Pb2ZrTiO6 (No. 160) was studied in PBE+U (remark: doubtful: it includes the strain energy of another functional's geometry), where its energy per atom referenced to the Pmm2 structure equals -4.77 meV per atom.

Nb2O5 (No. 139) was studied in GGA-PBEsol, where its energy per atom referenced to the Pmm2 structure equals 96.19 meV per atom.

Pb4SSe3 (No. 123) was studied in LDA (remark: doubtful: it includes the strain energy of another functional's geometry), where its energy per atom referenced to the Pmm2 structure equals 0.03 meV per atom.

Within MACE-MPA-0 (machine-learned potential), Pb2ZrSnO6 (No. 160) is found to have an energy per atom referenced to the Pmm2 structure of -20.81 meV per atom.

Within LDA, Ba2SnTiO6 (No. 225) (remark: doubtful: it includes the strain energy of another functional's geometry) is found to have an energy per atom referenced to the Pmm2 structure of -14.55 meV per atom.

Within GGA-PBE, TiHf (No. 123) (remark: doubtful: it includes the strain energy of another functional's geometry) is found to have an energy per atom referenced to the Pmm2 structure of 82.19 meV per atom.

Au3Sb (No. 187) was studied in optB88-vdW (remark: doubtful: it includes the strain energy of another functional's geometry), where its energy per atom referenced to the Pmm2 structure equals 68.03 meV per atom.

Ta2O5 (No. 59) was studied in GGA-PBEsol, where its energy per atom referenced to the Pmm2 structure equals -29.71 meV per atom.

CsCl-type CoFe was studied in AM05 (remark: doubtful: it includes the strain energy of another functional's geometry), where its energy per atom referenced to the Pmm2 structure equals -42.07 meV per atom.

Pb2ZrHfO6 (No. 99) was studied in GGA-PBE (remark: doubtful: it includes the strain energy of another functional's geometry), where its energy per atom referenced to the Pmm2 structure equals 0.32 meV per atom.

Within MACE-MPA-0 (machine-learned potential), Pb2SnTiO6 (No. 225) is found to have an energy per atom referenced to the Pmm2 structure of 25.11 meV per atom.

Pb2SSe (No. 166) was studied in SevenNet-0 (machine-learned potential), where its energy per atom referenced to the Pmm2 structure equals -7.96 meV per atom.

Within non-SCC DFTB (tight binding), 3C-SiC (No. 216) (remark: doubtful: it includes the strain energy of another functional's geometry) is found to have an energy per atom referenced to the Pmm2 structure of -1001 meV per atom.

Sn2SSe (No. 166) was studied in PET-OMat-S (machine-learned potential), where its energy per atom referenced to the Pmm2 structure equals -5.90 meV per atom.

Within MEAM (force field), FeCo3 (No. 221) is found to have an energy per atom referenced to the Pmm2 structure of 13.62 meV per atom.

CoAl (No. 25) (initial symmetry Pm) was studied in GGA-PBEsol (remark: doubtful: it includes the strain energy of another functional's geometry), where its energy per atom referenced to the Pmm2 structure equals 0.11 meV per atom.

Within SevenNet-l3i5+D3(BJ) (machine-learned potential), BaSrZr2O6 (No. 123) is found to have an energy per atom referenced to the Pmm2 structure of 0.71 meV per atom.

Sr2ZrTiO6 (No. 87) was studied in AM05, where its energy per atom referenced to the Pmm2 structure equals -26.01 meV per atom.

Ba2ZrTiO6 (No. 25) (initial symmetry Pm) was studied in r²SCAN (remark: doubtful: it includes the strain energy of another functional's geometry), where its energy per atom referenced to the Pmm2 structure equals -0.03 meV per atom.

MgZnO2 (No. 156) was studied in RPBE (remark: doubtful: it includes the strain energy of another functional's geometry), where its energy per atom referenced to the Pmm2 structure equals -61.85 meV per atom.

Within SevenNet-0 (machine-learned potential), Pb2HfTiO6 (R3m) is found to have an energy per atom referenced to the Pmm2 structure of 4.81 meV per atom.

zinc-blende SiGe was studied in WC (remark: doubtful: it includes the strain energy of another functional's geometry), where its energy per atom referenced to the Pmm2 structure equals 9.41 meV per atom.